{"compound": "As2S2Se", "space_group": "I41md, tetragonal", "method": "rev-vdW-DF2", "formation energy [eV per atom]": 0.0}
{"compound": "ordered Ge0.25Si0.75", "space_group": "Cmcm, orthorhombic", "method": "DFT-PBE", "formation energy [eV per atom]": 0.0}
{"compound": "ordered ScTaAl1.5Ga0.5Si2", "space_group": "C2, monoclinic", "method": "PET-OMAD-S (machine-learned potential)", "formation energy [eV per atom]": -0.4}
{"compound": "W3TiSi2C6", "space_group": "P31m, trigonal", "method": "MACE-MPA-0 (machine-learned potential)", "formation energy [eV per atom]": 0.2}
{"compound": "ordered Hf0.5Zr0.5NI", "space_group": "R3m, rhombohedral", "system": "2D slab, 1 ML", "method": "r2SCAN+rVV10", "remark": "doubtful: it includes the strain energy of another functional's geometry", "formation energy [eV per atom]": -1.8}
{"compound": "BaCa5", "space_group": "C2/m, monoclinic", "method": "DFT-PBE", "formation energy [eV per atom]": 0.0}
{"compound": "ordered Al0.5In0.5P0.5As0.5", "space_group": "I212121, orthorhombic", "method": "PBE+D4", "remark": "doubtful: it includes the strain energy of another functional's geometry", "formation energy [eV per atom]": -0.3}
{"compound": "ZnSiO3", "space_group": "Imm2", "method": "SevenNet-0 (machine-learned potential)", "formation energy [eV per atom]": -2.1, "observed": "ZnSiO3 (phase not stated): formation enthalpy = -1260 kJ/mol (298 K)"}